First-principles data

ZrRhAs in F-43m was studied in the RPA on a second structure type (on r2SCAN's orbitals), where its RPA relative energy of the ZrBeSi-type structure equals 201 meV per atom.